Computed values

Calculations on Ag2InCl3 in Immm with DFT (r2SCAN) yield a unit-cell edge length a of 3.971 angstrom, a b of 5.495 angstrom, a unit cell dimension c of 14.03 angstrom, a mass density of 4.739 g cm⁻³, a mean nearest-neighbour distance of 2.734 angstrom and an average distance from Ag to its 5 nearest neighbors of 2.689 angstrom. With DFT (r2SCAN), we obtain for InGaN2 in R-3m, rhombohedral (biaxially strained by -0.8% in the (10-10) plane) a unit-cell edge length a of 3.154 angstrom, a unit cell dimension c of 15.35 angstrom, a mass density of 8.069 g cm⁻³, a mean nearest-neighbour distance of 2.174 angstrom, a shortest center-to-vertex distance in the In coordination polyhedron of 2.290 angstrom and a longest In bond length in the first coordination shell of 2.290 angstrom. With DFT (r2SCAN), we obtain for cubic BAs in F-43m, cubic a unit-cell edge length a of 4.784 angstrom, a mass density of 5.201 g cm⁻³, a mean nearest-neighbour distance of 2.071 angstrom and a shortest interatomic distance involving B of 2.071 angstrom. In experiments on it, a = 4.777 Å (cubic, 298 K) and the density is 5.22 g/cm³. Calculations on BaIr in R-3m, rhombohedral (under 4 GPa) with DFT (r2SCAN) yield a unit-cell edge length a of 4.428 angstrom, a unit cell dimension c of 19.34 angstrom, a mass density of 9.999 g cm⁻³, a mean nearest-neighbour distance of 2.871 angstrom, a shortest center-to-vertex distance in the Ir coordination polyhedron of 2.556 angstrom and a longest Ir bond length in the first coordination shell of 2.556 angstrom. With hybrid DFT (HSE06), we obtain for Mg2AsP7 in P1, triclinic a unit-cell edge length a of 5.136 angstrom, a b of 5.200 angstrom, a unit cell dimension c of 7.602 angstrom, a mass density of 2.814 g cm⁻³, a mean nearest-neighbour distance of 2.278 angstrom and a shortest center-to-vertex distance in the As coordination polyhedron of 2.291 angstrom. With DFT (r2SCAN), we obtain for La2PtPdP2 in P-6m2, hexagonal a unit-cell edge length a of 4.247 angstrom, a unit cell dimension c of 8.137 angstrom, a mass density of 8.379 g cm⁻³ and a mean nearest-neighbour distance of 2.695 angstrom. With DFT (r2SCAN), we obtain for Mg5Cu3 in Cmmm (remark: doubtful: the k-mesh, or the interpolation on it, may be too coarse) a unit-cell edge length a of 6.600 angstrom, a b of 9.068 angstrom and a unit cell dimension c of 4.462 angstrom. With DFT (r2SCAN), we obtain for KRbBr2F2 in I4mm, tetragonal a unit-cell edge length a of 3.947 angstrom, a unit cell dimension c of 19.54 angstrom, a mass density of 3.518 g cm⁻³, a mean nearest-neighbour distance of 2.511 angstrom and an average distance from K to its 5 nearest neighbors of 2.753 angstrom.